At the rev-vdW-DF2 level, a neutral V_{Ti} center in TiMo₂Si₂C₅ [R3m] (supercell of 40 atoms) shows a density of states within about 0.4 eV of the Fermi level of 0.367 states/eV per atom.